Calculated properties

r2SCAN+rVV10 predicts that the Hf(10-10)/BaS(100) interface has a shortest film–substrate distance of 2.68 Å and an interfacial dipole of 1.93 eV.

r2SCAN+rVV10 gives the SiGe(110)/SiO2(100) [P41212] interface a shortest film–substrate distance of 1.67 Å.